The band of the bend of OH bonded to Hf and Si (mixed with the Si-O stretch of O bonded to Hf and Si; one mode per cell) at the reacting site after the step O-H* + O-Hf(OH)3* → (O)2Hf(OH)2* + H2O (earlier: HfCl4 binds at O-H and loses Cl as HCl, then H2O replaces the grafted group's Cl with OH, releasing HCl (three times)) on amorphous SiO₂ with 4.1 OH/nm² (in-plane cell area of 1.5 nm²) was studied in rev-vdW-DF2 (remark: not checked against measurements; one small patch, and a learned potential made the glass; the product may have lower forms), where its IR intensity per cell with the field normal to the surface equals 15 km/mol.

A Cl atom (in Cl5Si2; bonded to Si, and to Hf of the surface; accepting an H bond from O) of the adsorbed product of the step O-H* + Si2Cl6 → O-Si(SiCl3)Cl2* + HCl (SiCl3 = trichlorosilyl) on HfO₂(001) (monoclinic, hydroxylated, bridging OH at 7.6 nm⁻²) (surface coverage 0.95 nm⁻²) was studied in HSE06 ΔSCF on r2SCAN+rVV10 geometries (remark: not checked against measurements; the product may have lower forms), where its Cl 2p3/2 core-electron binding energy shift (ΔCEBE) relative to Cl bound to Si in an isolated Si₂Cl₆ molecule equals -2.53 eV.

The band of the antisymmetric Ru-O stretch of O bonded to four Ru (the lower in wavenumber of 2 such; one mode per cell) at the reacting site after the step RuCp2 → Ru(C5H5)* + C5H5* on Ru(0001), with a quarter layer of O in hcp hollows (2×2) (1.0 nm² cell) was studied in GGA-PBEsol (remark: not checked against measurements; the product may have lower forms), where its IR intensity per cell with the field normal to the surface equals 0.0 km/mol.

Mo replacing In in bixbyite indium oxide (charge +1, spin 1, on the In site with 6 O at a mean 2.19 Å, about C2 symmetry, nucleus: In with 6 O at 2.12 to 2.30 Å, 3.39 Å from the atom with the most spin, mean of 2 alike) was studied in HSE06 hybrid DFT, where its e²Qq/h of ¹¹⁵In equals -91.3 MHz, its asymmetry parameter of the electric-field-gradient (EFG) tensor equals 0.66, its net spin within the atom's Voronoi cell equals 0.006 electrons, its s-orbital spin population in the atom's PAW sphere equals 0.005 electrons and its PAW-sphere p spin population of the atom equals 0.002 electrons.